DFT results

crystal; symmetry; method; valence-band separation Ev1 − Ev2 [eV]
orthorhombic C10H11Cl4GaN2; Cmc21; r2SCAN+rVV10; 0.00
monoclinic cesium indium pyrophosphate; P21/c; DFT (r2SCAN); 0.00
monoclinic C10H3Cl6NO; P21; r2SCAN+rVV10; 0.17
tetragonal Rb2BaSnTe4; I-42m; r2SCAN+rVV10; 0.02
trigonal SrHf(PO4)2; P-3; DFT (r2SCAN); 0.00
monoclinic CsRb3Ag2As2; Pm; r2SCAN+rVV10; 0.31
monoclinic NaPbBiS3; P21/m; r2SCAN+rVV10; 0.42
tetragonal SrY2PtO5; P4/mbm; DFT (r2SCAN); 0.00
ErAuO3; P21/m; DFT (r2SCAN); 0.47
antiperovskite Mg3AsN; Pm-3m; DFT (r2SCAN); 0.00
orthorhombic CsBiZnTe3; Cmcm; r2SCAN+rVV10; 0.19
rhombohedral RBBF; R32; DFT (r2SCAN); 0.00
CsAgBrCl; P4/nmm; r2SCAN+rVV10; 0.00
monoclinic C8H12N2O3; P21; r2SCAN+rVV10; 0.03
monoclinic SnGeTe2; Pm; r2SCAN+rVV10; 0.79
monoclinic RaSc2F8; C2/m; DFT (r2SCAN); 0.30